[r²SCAN+SOC] niobium disulphide, neutral S vacancy in a sheet, supercell size: 36 atoms: workfunction = 5.9 eV
[DFT (PBE)] (110) MgNi surface in Pm-3m, d_slab = 12.8 Å: workfunction = 3.9 eV
[DFT (PBEsol)] (010) FeB-type titanium monosilicide surface, d_slab = 3.6 Å: workfunction = 4.4 eV
[DFT (PBE)] (110) CuNiPtZn surface in Pmm2, d_slab = 6.5 Å: workfunction = 5.0 eV